First-principles data

Crystal  Symmetry  System  Functional  Remark  Highest optical phonon frequency at Γ [cm⁻¹]
AgCuNiSn  F-43m  -  MACE-MPA-0 (machine-learned potential)  without LO-TO splitting  168
rhombohedral SrSc2ZrO6  R32  -  rigid-ion Morse (force field)  without LO-TO splitting  843
NiLiSe2S2  P2/m  -  PET-OMat-S (machine-learned potential)  without LO-TO splitting  442
Ga2CS  P3m1  +2% biaxial strain in the (0001) plane  DFT-LDA  without LO-TO splitting  640